Calculated properties

rhombohedral indium gallium zinc oxide (R3m, no. 160), Re dopant on a Zn site, at the chemical potential limit most favorable to the defect | r2SCAN with HSE06 band edges | formation energy E_f of the defect with charge +4 for a Fermi level at the top of the valence band -6.79 eV | formation energy E_f of the defect with charge +3 for a Fermi level at the top of the valence band -5.54 eV | formation energy E_f of the defect with charge +2 for a Fermi level at the top of the valence band -2.79 eV
Ba(OH)Br (Pnma), Br on O's site, in the growth that favours it most | r2SCAN with HSE06 band edges | formation energy E_f of the defect with charge +1 for a Fermi level at the top of the valence band -1.78 eV
HfO2 (Pca21), Ni on Hf's site, in the growth that favours it most | r2SCAN with HSE06 band edges (remark: further charges may be stable) | formation energy E_f of the defect with charge +2 for a Fermi level at the top of the valence band 0.82 eV | formation energy E_f of the defect with charge +1 for a Fermi level at the top of the valence band 1.75 eV | formation energy E_f of the defect with charge 0 for a Fermi level at the top of the valence band 2.73 eV | formation energy E_f of the defect with charge -1 for a Fermi level at the top of the valence band 4.16 eV | formation energy E_f of the defect with charge -2 for a Fermi level at the top of the valence band 6.10 eV | formation energy E_f of the defect with charge -3 for a Fermi level at the top of the valence band 11.22 eV
Ba7Zr(BO3)6 (R-3), Nb on Zr's site, in the growth that favours it most | r2SCAN with HSE06 band edges (remark: further charges may be stable) | formation energy E_f of the defect with charge +1 for a Fermi level at the top of the valence band -3.20 eV | formation energy E_f of the defect with charge 0 for a Fermi level at the top of the valence band 0.26 eV | formation energy E_f of the defect with charge -1 for a Fermi level at the top of the valence band 4.47 eV
Ba4TiN4 (P-1), Pm on Ba's site, site 2i at 0.21 0.01 0.06, in equilibrium with the phases into which the crystal would decompose | r2SCAN with HSE06 band edges (remark: further charges may be stable) | formation energy E_f of the defect with charge +1 for a Fermi level at the top of the valence band -0.58 eV | formation energy E_f of the defect with charge 0 for a Fermi level at the top of the valence band 1.07 eV
orthorhombic tantalum palladium selenide (Ta2Pd3Se8) (Pbam, no. 55), Mo dopant on a Ta site, at the chemical potential limit most favorable to the defect | r2SCAN with HSE06 band edges (remark: further charges may be stable) | formation energy E_f of the defect with charge -1 for a Fermi level at the top of the valence band 2.01 eV
Zn2GaO2N (Cmc21), S on N's site, in equilibrium with the phases into which the crystal would decompose | r2SCAN with HSE06 band edges (remark: further charges may be stable) | formation energy E_f of the defect with charge +1 for a Fermi level at the top of the valence band -1.04 eV | formation energy E_f of the defect with charge 0 for a Fermi level at the top of the valence band 1.56 eV
Ba2Nb2O7 (Cmc21), F on O's site, site 4a at 0 0.3 0.21, in the growth that favours it most | r2SCAN with HSE06 band edges (remark: further charges may be stable) | formation energy E_f of the defect with charge 0 for a Fermi level at the top of the valence band 0.53 eV
monoclinic indium titanium oxide (In2Ti2O7) (C2/m, no. 12), Nb dopant on a Ti site, at the chemical potential limit most favorable to the defect | r2SCAN with HSE06 band edges (remark: further charges may be stable) | formation energy E_f of the defect with charge +1 for a Fermi level at the top of the valence band -3.15 eV | formation energy E_f of the defect with charge 0 for a Fermi level at the top of the valence band 0.98 eV
monoclinic Sr2Ge3O8 (C2/m, no. 12), Sb dopant on a Ge site, 4h site at (0, 0.26, 0.5), under the most favorable growth conditions for the defect | r2SCAN with HSE06 band edges | formation energy E_f of the defect with charge +1 for a Fermi level at the top of the valence band -2.70 eV | formation energy E_f of the defect with charge -1 for a Fermi level at the top of the valence band 4.95 eV
Ba2InTaO6 (Fm-3m), In vacancy, in the growth that favours it most | r2SCAN with HSE06 band edges | formation energy E_f of the defect with charge +1 for a Fermi level at the top of the valence band 3.51 eV
ZnSeO3 (Pnma), Co on Zn's site, in the growth that favours it most | r2SCAN with HSE06 band edges | formation energy E_f of the defect with charge +3 for a Fermi level at the top of the valence band -0.54 eV | formation energy E_f of the defect with charge 0 for a Fermi level at the top of the valence band 0.53 eV
orthorhombic magnesium orthosilicate (Cmc21, no. 36), Cl dopant on an O site, at (0, 0.45, 0.98) on Wyckoff site 4a, growth optimized to form this defect | r2SCAN with HSE06 band edges (remark: further charges may be stable) | formation energy E_f of the defect with charge +1 for a Fermi level at the top of the valence band -0.59 eV | formation energy E_f of the defect with charge -1 for a Fermi level at the top of the valence band 11.70 eV
orthorhombic P4ON6 (Pnnm, no. 58), interstitial Cu atom, chemical potentials set by the host's decomposition products | r2SCAN with HSE06 band edges (remark: further charges may be stable) | formation energy E_f of the defect with charge +2 for a Fermi level at the top of the valence band -0.81 eV | formation energy E_f of the defect with charge +1 for a Fermi level at the top of the valence band -0.17 eV
cubic strontium nitride fluoride (Fd-3m, no. 227), F-on-N antisite defect, at the chemical potential limit most favorable to the defect | r2SCAN with HSE06 band edges (remark: further charges may be stable) | formation energy E_f of the defect with charge +2 for a Fermi level at the top of the valence band -2.54 eV | formation energy E_f of the defect with charge +1 for a Fermi level at the top of the valence band -0.47 eV | formation energy E_f of the defect with charge 0 for a Fermi level at the top of the valence band 1.15 eV
Ba3(BO3)As (P63/mmc), interstitial H, in the growth that favours it most | r2SCAN with HSE06 band edges | formation energy E_f of the defect with charge +1 for a Fermi level at the top of the valence band 0.16 eV
chalcopyrite zinc tin nitride, interstitial N, chemical potentials set by the host's decomposition products | r2SCAN with HSE06 band edges (remark: further charges may be stable) | formation energy E_f of the defect with charge +3 for a Fermi level at the top of the valence band 1.51 eV
orthorhombic tantalum(V) nitride, interstitial Ta, chemical potentials set by the host's decomposition products | r2SCAN with HSE06 band edges | formation energy E_f of the defect with charge +1 for a Fermi level at the top of the valence band 0.27 eV
Sm(IO3)3 (P21/c), interstitial O, in equilibrium with the phases into which the crystal would decompose | r2SCAN with HSE06 band edges (remark: further charges may be stable) | formation energy E_f of the defect with charge +2 for a Fermi level at the top of the valence band -1.52 eV | formation energy E_f of the defect with charge +1 for a Fermi level at the top of the valence band 0.30 eV
β-C2S (P21/c, no. 14), interstitial Ca, at the chemical potential limit most favorable to the defect | r2SCAN with HSE06 band edges | formation energy E_f of the defect with charge +1 for a Fermi level at the top of the valence band 1.18 eV
triclinic SrZr(PO4)2 (P-1, no. 2), interstitial Sr, at the chemical potential limit most favorable to the defect | r2SCAN with HSE06 band edges (remark: further charges may be stable) | formation energy E_f of the defect with charge +1 for a Fermi level at the top of the valence band 0.24 eV | formation energy E_f of the defect with charge 0 for a Fermi level at the top of the valence band 5.46 eV
triclinic cadmium pyroborate (P-1, no. 2), Ge dopant on a B site, 2i site at (0.33, 0.33, 0.66), under the growth conditions most favorable for the defect | r2SCAN with HSE06 band edges | formation energy E_f of the defect with charge +1 for a Fermi level at the top of the valence band -1.41 eV
cubic ordered In0.875Al0.125P (F-43m, no. 216), interstitial In, at the chemical potential limit most favorable to the defect | r2SCAN+rVV10 with HSE06 band edges (remark: further charges may be stable) | formation energy E_f of the defect with charge +3 for a Fermi level at the top of the valence band 0.20 eV | formation energy E_f of the defect with charge +2 for a Fermi level at the top of the valence band 1.01 eV | formation energy E_f of the defect with charge +1 for a Fermi level at the top of the valence band 2.18 eV | formation energy E_f of the defect with charge 0 for a Fermi level at the top of the valence band 3.86 eV
monoclinic K3Cd2SbO6 (C2/m, no. 12), W dopant on a Sb site, at the chemical potential limit most favorable to the defect | r2SCAN with HSE06 band edges (remark: further charges may be stable) | formation energy E_f of the defect with charge +1 for a Fermi level at the top of the valence band -1.38 eV | formation energy E_f of the defect with charge 0 for a Fermi level at the top of the valence band 1.59 eV
triclinic bismuth copper tungsten oxide (BiCuW2O8) (P-1, no. 2), F dopant on an O site, 2i site at (0.5, 0.73, 0.92), under the growth conditions most favorable for the defect | r2SCAN with HSE06 band edges (remark: further charges may be stable) | formation energy E_f of the defect with charge +1 for a Fermi level at the top of the valence band -0.14 eV
monoclinic Y3ONS2 (C2/m, no. 12), P dopant on a S site, 4i site at (0.36, 0, 0.53), under the growth conditions most favorable for the defect | r2SCAN with HSE06 band edges | formation energy E_f of the defect with charge +2 for a Fermi level at the top of the valence band -0.20 eV
α-lead monoxide (P4/nmm, no. 129), La dopant on a Pb site, at the chemical potential limit most favorable to the defect | r2SCAN+rVV10 with HSE06 band edges (remark: further charges may be stable) | formation energy E_f of the defect with charge +1 for a Fermi level at the top of the valence band 0.24 eV
sinoite (disilicon dinitride oxide), Nb dopant on a Si site, at the chemical potential limit most favorable to the defect | r2SCAN with HSE06 band edges | formation energy E_f of the defect with charge +1 for a Fermi level at the top of the valence band -0.42 eV | formation energy E_f of the defect with charge 0 for a Fermi level at the top of the valence band 2.89 eV | formation energy E_f of the defect with charge -1 for a Fermi level at the top of the valence band 7.67 eV | formation energy E_f of the defect with charge -2 for a Fermi level at the top of the valence band 13.20 eV | formation energy E_f of the defect with charge -3 for a Fermi level at the top of the valence band 19.58 eV
triclinic tin(IV) iodate (P-1, no. 2), interstitial O, chemical potentials set by the host's decomposition products | r2SCAN+rVV10 with HSE06 band edges | formation energy E_f of the defect with charge +3 for a Fermi level at the top of the valence band -1.61 eV | formation energy E_f of the defect with charge +1 for a Fermi level at the top of the valence band -0.11 eV
Nb2O2(Se2O5)(SeO3)2 (Pc), W on Nb's site, site 2a at 0 0.0 0, in the growth that favours it most | r2SCAN with HSE06 band edges | formation energy E_f of the defect with charge +1 for a Fermi level at the top of the valence band -1.28 eV | formation energy E_f of the defect with charge 0 for a Fermi level at the top of the valence band 1.71 eV | formation energy E_f of the defect with charge -1 for a Fermi level at the top of the valence band 4.24 eV
defect chalcopyrite zinc aluminum selenide, interstitial Al, at the chemical potential limit most favorable to the defect | r2SCAN with HSE06 band edges | formation energy E_f of the defect with charge +3 for a Fermi level at the top of the valence band -4.07 eV | formation energy E_f of the defect with charge +2 for a Fermi level at the top of the valence band -1.61 eV | formation energy E_f of the defect with charge +1 for a Fermi level at the top of the valence band -0.02 eV | formation energy E_f of the defect with charge -1 for a Fermi level at the top of the valence band 6.20 eV
monoclinic Ba3Ca2Si2N6 (C2/c, no. 15), Cr dopant on a Ca site, at the chemical potential limit most favorable to the defect | r2SCAN with HSE06 band edges (remark: further charges may be stable) | formation energy E_f of the defect with charge +4 for a Fermi level at the top of the valence band -0.43 eV